Computed values

Formula & Symmetry & Functional & Polycrystalline Poisson's ratio ν (Hill average) & Polycrystalline longitudinal elastic wave velocity v$_l$ [km s⁻¹] & Isotropic aggregate V$_S$ [km s⁻¹] & Debye temperature from elastic constants [K] \\
\hline
ZnTiF6 & Fm-3m & AM05 & 0.326 & 6.595 & 3.348 & 455.4 \\